Computed values

r2SCAN run on hexagonal niobium monoxide (NbO) (P-6m2) finished: E_f = -1.7 eV per atom [expt.: NbO (Pm-3m): formation enthalpy = -98.4 kcal/mol (298 K, solid-electrolyte emf)]